Simulation summary

transition-state theory on optB88-vdW//r2SCAN+rVV10 predicts that the reaction O-H* + Hf(NEtMe)4 → O-Hf(NEtMe)3* + HNEtMe (Hf(NEtMe)4 = tetrakis(ethylmethylamido)hafnium) on a-HfO2 with a surface OH coverage of 6.7 per nm² (1.19 nm² supercell, gas pressure 10 Pa) (remark: r2SCAN+rVV10 missed its lab check on sticking probabilities; an upper limit; crowded by its periodic images; includes a rearrangement of the surface; one patch of a glass that a learned potential made) has a log10 of the rate constant of the reaction from the adsorbed state in s⁻¹ (250 °C) of 12.4.

transition-state theory on rev-vdW-DF2//r2SCAN+rVV10 predicts that the reaction Ru(acac)(CO)2* + H2 → RuH(CO)2* + Hacac on β-Si3N4(0001) with 6.0 OH and 6.0 NH per nm², carrying the product of O-H* + Ru(acac)2(CO)2 → O-Ru(acac)(CO)2* + Hacac (1.50 nm² supercell, gas pressure 10 Pa) (remark: not checked against measurements; the precursor's own reaction is doubtful; the slab has a lower form) has a Arrhenius activation energy of the reaction from the adsorbed state (250 °C) of 0.69 eV, a log10 of the rate constant of the reaction from the adsorbed state in s⁻¹ (250 °C) of 6.1, a log10 of the reverse rate constant in s⁻¹ (250 °C) of 4.3, a Arrhenius activation energy of desorption of the gaseous product (250 °C) of 1.09 eV, a log10 of the rate constant of desorption of the gaseous product in s⁻¹ (250 °C) of 7.4 and a log10 of the reaction probability per collision (250 °C) of -7.3.

optB88-vdW//r2SCAN+rVV10 predicts that H2O adsorbed on a full inhibitor layer of ethanol (bound by EtOH + OH* → C2H5O* + H2O; 3.4 per nm²) on amorphous WO3 with 4.1 OH per nm² (a model of tungsten's native oxide) (1.46 nm² cell) (remark: r2SCAN+rVV10 missed its lab check on layers' densities and losses; one patch of a glass that a learned potential made) has a molecular adsorption energy (negative if bound) of -0.57 eV.

r2SCAN+rVV10 gives MoOF4 adsorbed on bare cubic-phase TaN(100) with a distortion (in-plane cell area 1.54 nm²) (remark: not checked against measurements; a structure isn't fully relaxed; the ideal slab's distortion is peculiar to this cell) a molecular adsorption energy (negative if bound) of -6.56 eV.

transition-state theory on rev-vdW-DF2//r2SCAN+rVV10 gives the reaction O-[C6H12BO2]* + MoO2Cl2 → O-MoO2Cl* + [C6H12BO2]Cl at a full inhibitor layer of pinacolborane (bound by HBpin + H* → BC6H12O2* + H2; 2.7 per nm²) on a-Al2O3 with a surface OH coverage of 7.2 per nm² (1.11 nm² supercell, gas pressure 10 Pa) (remark: not checked against measurements; an unconfirmed saddle; one patch of a glass that a learned potential made; the slab has a lower form; with estimated vibrations) a Arrhenius activation energy of the reaction from the adsorbed state (400 °C) of 0.90 eV, a log10 of the rate constant of the reaction from the adsorbed state in s⁻¹ (400 °C) of 4.8, a log10 of the reverse rate constant in s⁻¹ (400 °C) of 10.8 and a log10 of the reaction probability per collision (400 °C) of -9.0.

transition-state theory on r2SCAN+rVV10 gives the reaction RuCpEt(CO)2 → Ru(C5H5)(CO)2* + Et* (RuCpEt(CO)2 = dicarbonyl(cyclopentadienyl)(ethyl)ruthenium) at a full inhibitor layer of butanethiol (bound by BuSH → C4H9S* + ½ H2; 5.6 per nm²), less one molecule per cell, on clean (100)-oriented TiN surface (1.78 nm² supercell, gas pressure 10 Pa) (remark: not checked against measurements; from a constrained structure, not a true saddle; its electronic state is in doubt; the final products' energy is unknown; the inhibitors move aside, over an unknown barrier; the reference layer relaxed to a lower form; with estimated vibrations) a log10 of the net rate per site in s⁻¹, ignoring competing reactions (150 °C) of -40.9, a log10 of the net rate per site in s⁻¹, ignoring competing reactions (250 °C) of -33.2 and a log10 of the net rate per site in s⁻¹, ignoring competing reactions (350 °C) of -27.9.

r2SCAN+rVV10 predicts that H2 adsorbed on amorphous TiO2 with 4.1 OH per nm², carrying the product of O-H* + Ru(dmpd)2 → O-Ru(dmpd)* + Hdmpd (1.46 nm² cell) (remark: one patch of a glass that a learned potential made; the precursor's own reaction is doubtful) has a shortest distance from the molecule's H to the surface's Ru of 1.77 Å, an elongation of the molecule's most stretched H-H bond on adsorption of 12 % and a net Bader charge of the adsorbed molecule of 0.03 e.

r2SCAN+rVV10 predicts that bis(ethylcyclopentadienyl)ruthenium adsorbed on W(110), with half a layer of O in threefold hollows (2×1) (1.13 nm² cell) has a shortest distance from the molecule's H to the surface's W of 2.67 Å and a net Bader charge of the adsorbed molecule of 0.07 e.